Simulation summary

When a Si substitutional on P in trigonal Na2ThP2 (space group P-3m1) (1 in every 18 substituted) is calculated with DFT-PBEsol, the total spin magnetic moment of the cell is 1 μB and the maximum atom-resolved spin moment is 0.319 μB.

We ran DFT-HSE06 on tetragonal Zn3Sn5O8 (space group P4mm) and found that its electron band mass is 0.76 mₑ.

We ran DFT-PBEsol on a Mg substitutional on Si in β-strontium orthosilicate (space group P21/c) (1 in every 4 substituted) and found that its substitution energy is 7.29 eV.

When In substituting for Cd in Mg2CdZnTe4 (space group Amm2) (1 in 4) is calculated with r2SCAN+D4, the substitution energy is 1.14 eV.

When rhombohedral CaLaAsSe (space group R3m) is calculated with DFT-r2SCAN, the direction-averaged hole mass mh (harmonic mean) is 0.681 mₑ.

When the (100) surface of SrAgTeF (space group P4/nmm) (10.7 Å film) is calculated with DFT-HSE06, the theoretical Eg (direct) is 1.374 eV.

We ran DFT-PBEsol on orthorhombic Zn2GePbAs4 (space group Fmm2) and found that its average volume per atom is 24.2 Å^3/atom.

We ran DFT-PBEsol on the (1 0 0) orthorhombic Ra2PdO3 surface (space group Immm) (t_film = 7.9 Å) and found that its density of states N(E) averaged over approximately EF ± 0.2 eV is 0.242 states/eV per atom.

When orthorhombic Pt3NiCuAl7 (space group Amm2) is calculated with DFT-r2SCAN, the cell parameter a is 4.104 Å, the length of lattice vector b is 8.233 Å and the c is 11.69 Å.

We ran DFT-HSE06 on La4RuSn (space group C2/c) (remark: doubtful: the cell's symmetry or starting geometry may have kept it from a lower structure) and found that its density of states N(E) averaged over approximately EF ± 0.4 eV is 0.763 states/eV per atom.

When the (0 0 1) monoclinic Pd2Au surface (space group C2/c) (t_film = 4.6 Å) is calculated with DFT-r2SCAN, the density of states N(E) averaged over approximately EF ± 0.2 eV is 1.641 states/eV per atom.

We ran DFT-r2SCAN on monoclinic RbKMoCl4Br2 (space group C2) and found that its formation enthalpy is -1.62 eV atom⁻¹.

When the (110) surface of RuRh2NiAl4 (space group P4mm) (8.4 Å film) is calculated with DFT-r2SCAN, the workfunction is 4.84 eV.

When the (11-20) rhombohedral Sc6TeO12 surface (space group R-3) (t_film = 9.2 Å) is calculated with N12-SX, the theoretical Eg (direct) is 4.659 eV.

We ran DFT (LDA) on the (1 1 0) cubic MgIrRhAl surface (space group F-43m) (t_film = 4.3 Å) and found that its workfunction is 4.70 eV.

When a Sb substitutional on Ge (6-fold site) in monoclinic Ca3Mg4Ge4 (space group C2/m) (1 in every 12 substituted) is calculated with DFT-r2SCAN, the density of states N(E) averaged over approximately EF ± 0.4 eV is 0.152 states/eV per atom.

We ran DFT-PBEsol on the (0 0 1) orthorhombic Pd8CuSi2 surface (space group Immm) (t_film = 17.1 Å) and found that its density of states N(E) averaged over approximately EF ± 0.2 eV is 0.477 states/eV per atom.

When the (1 0 1) tetragonal CoAuSn4 surface (space group P4/mmm) (t_film = 3.7 Å) is calculated with r2SCAN+rVV10 (remark: doubtful), the density of states N(E) averaged over approximately EF ± 0.2 eV is 0.793 states/eV per atom.

When the (11-20) rhombohedral Ga2Al3As2Sb3 surface (space group R3m) (t_film = 6.3 Å) is calculated with DFT-r2SCAN, the surface formation energy is 0.65 J m-2.

We ran DFT-HSE06 on a Cd substitutional on In in orthorhombic Ba5InSi2 (space group Fmmm) (1 in every 4 substituted) and found that its substitution energy is 0.49 eV.

We ran DFT-HSE06 on orthorhombic ZrPtSi (space group Pnma) and found that its theoretical energy gap between occupied and unoccupied states is 0.000 eV.

We ran DFT-PBEsol on the (0 1 0) monoclinic CsHgBrI2 surface (space group P21/m) (t_film = 13.4 Å) and found that its ionization energy is 6.03 eV.

When a Sn substitutional on Ta in double perovskite strontium aluminum tantalate (1 in every 4 substituted) is calculated with DFT-PBEsol, the cell parameter a is 7.789 Å, the mean dopant–neighbour distance over the 6 closest atoms is 2.032 Å and the volumetric strain based on volume per atom is 0.753 %.

We ran rMS-RPBEl on the (10-10) surface of HfMo2N3 (space group P6322) (4.3 Å film) and found that its workfunction is 3.20 eV.